DFT results

- gas-phase dissociation HfCl(OMe)3⁺ → Hf(OMe)3 + Cl⁺: ωB97M-V//ωB97X-D3(BJ) (remark: not checked against measurements) energy of dissociation at 0 K 8.86 eV
- CuCl(NH2)⁻(g) → Cu(NH2)⁻(g) + Cl(g): ωB97M-V//ωB97X-D3(BJ) (remark: not checked against measurements; the double hybrid and the other functionals disagree) energy of dissociation at 0 K 5.57 eV
- loss of I⁻ from gaseous MnI(CO)3⁻ to give Mn(CO)3: ωB97M-V//ωB97X-D3(BJ) (remark: not checked against measurements; the double hybrid and the other functionals disagree) energy of dissociation at 0 K 1.99 eV
- the gas-phase dissociation BMe2(NHMe)⁺ → BMe(NHMe)⁺ + CH3: ωB97M-V//ωB97X-D3(BJ) (remark: not checked against measurements) energy of dissociation at 0 K 1.23 eV